Simulation summary

## polar orthorhombic (Pca21) ZrO2 with Be on 3.12% of the cation sites and compensating vacancies on 1.56% of the O sites, (111) epitaxial film, +2% biaxial strain, alloy modeled by one Zr31BeO63 SQS
r2SCAN+rVV10 results
mean Bader charge on Be atoms: 1.76 e
mean Bader charge on Zr atoms: 2.69 e
mean Bader charge on O atoms: -1.35 e

## BaPtSi (P2_13), crystal structure from r2SCAN
r2SCAN + spin-orbit coupling results
resistivity–mean free path product, constant-λ approximation: 45.9 ×10⁻¹⁶ Ω m²

## amorphous In-Ga oxide (In:Ga = 1:2), Ga atom (bonded to 4 O at 1.80 to 1.87 Å), defect-free, quenched sample 2
LAK on r2SCAN geometries results
remark: such values missed their lab check; a learned potential made the glass
gallium-71 quadrupolar coupling C_Q: -12.1 MHz

## gas-phase dissociative ionization e⁻ + BH2(OMe) → BH(OMe) + H⁺ + 2 e⁻
ωB97M-V//ωB97X-D3(BJ) results
remark: not checked against measurements
reaction threshold energy from thermochemistry at 0 K: 17.93 eV

## the gas-phase reaction SiMe3(NiPr2) → SiMe3(NHiPr) + propene
r2SCAN-D4//PBE0-D3(BJ) results
remark: not checked against measurements
enthalpy change of the reaction at 298 K: 52.2 kJ/mol

## a-InGaZnO4 at a low density of 4.75 g/cm³, O atom (bonded to 2 In and 2 Zn; 2.55 Å from the defect) at an O vacancy holding one H (charge +1; as H on metal; the missing O was bonded to 2 In and 1 Ga; nearest metals Ga at 1.7 Å, In at 2.0 Å, In at 2.4 Å, Ga at 3.3 Å and Zn at 3.8 Å)
LAK on r2SCAN geometries results
remark: such values missed their lab check; a learned potential made the glass
nuclear quadrupole coupling constant C_Q of ¹⁷O: 3.34 MHz

## pristine p(2×2)-reconstructed Si(100) with buckled dimers, C atom (in C2F3O2; bonded to 3 F and C) of reacted CF3COOH (split into C2F3O2 (on Si) and H (on Si)), coverage 0.85 × 10¹⁴ cm⁻²
r2SCAN ΔSCF on r2SCAN+rVV10 geometries results
remark: not checked against measurements; other products may be lower; less sure, as electrons probably drifted into a level that the hole pulls down
C 1s BE shift (reference: C attached to C and 3 F in CF3COOH vapor): -2.57 eV
C 1s final-state shift vs. C with 3 F and one C as nearest neighbors in CF3COOH vapor: -1.90 eV

## bare Cu(111), surface Cu atom (bonded to 9 Cu, and to C of the adsorbate; 0.1 Å above the adsorbate-free surface's top heavy atom; one of 2 alike) beside intact adsorbed tricarbonyl(1,3-cyclohexadiene)ruthenium, coverage 1.14 per nm²
r2SCAN ΔSCF on r2SCAN+rVV10 geometries results
remark: its lab check passed, but had no case like this; at best metastable, as a reacted form is lower
binding energy Eb of the copper 2p3/2 level with respect to the Fermi energy after calibration to one experimental line: 933.28 eV
Cu 2p3/2 binding energy shift relative to the substrate peak: 0.48 eV
initial-state component of the Cu 2p3/2 binding energy shift with respect to the substrate line: 0.65 eV
Cu 2p3/2 XPS shift due to final-state effects, measured from the substrate's own peak: -0.17 eV

## the gas-phase ion-pair formation e⁻ + HfCl3(OSiMe3) → HfCl2(OSiMe3)⁺ (rearranged) + Cl⁻ + e⁻
B2GP-PLYP-D3(BJ)//ωB97X-D3(BJ) results
remark: not checked against measurements
reaction threshold energy from thermochemistry at 0 K: 8.28 eV

## clean m-HfO2(-111), C atom (bonded to 3 H and Si; one of 2 alike) of intact adsorbed SiMe2(NMe2)2, coverage 0.76 × 10¹⁴ cm⁻²
HSE06 ΔSCF on r2SCAN+rVV10 geometries results
remark: its lab check passed, but had no case like this; at best metastable, as a reacted form is lower
BE(C 1s) relative to E_vac of the surface prior to adsorption (single-line experimental calibration): 289.60 eV

## (001)-oriented SrIrO3/P4mm-BaTiO3/SrIrO3 heterostructure with IrO2-terminated electrodes under short-circuit boundary conditions, 17 cation layers, BaO-terminated, cubic perovskite SrIrO3 strained to match the film, abrupt interfaces, single domain
LDA on r2SCAN+rVV10 geometries results
remark: the same calculation in r2SCAN+rVV10 missed its lab check; a band edge is near the Fermi level in r2SCAN+rVV10, so carriers may spill into the film; includes any change in the interface's bonding
n-type SBH difference between polarization states (away from minus toward the electrode): 0.69 eV

## HfSi (hafnium monosilicide) (Pnma), exchange of a host Si atom with a neighboring Si vacancy, jump vector (-0.09, 0.5, 0.28) in fractional coordinates, jump length 2.45 Å
RPBE results
remark: not checked against measurements
migration barrier: 0.84 eV